Task: estimate the ωB97M-V//ωB97X-D3(BJ) result for the gas-phase dissociation CCl3Br⁺ (in loosely held pieces) → CCl2Br + Cl⁺ (remark: not checked against measurements).
Answer: reaction energy for dissociation at 0 K 5.95 eV

Task: estimate the rev-vdW-DF2 result for SiI3N(C(CH3)(NCH3))(CH3) adsorbed on Co/Si-terminated CoSi(100) (remark: a lower, chelated state may have been missed; some starts fell apart, so it may be short-lived).
Answer: r(N–Si) within the adsorbate 1.74 angstrom and maximum Si-I bond length within the adsorbate 2.60 angstrom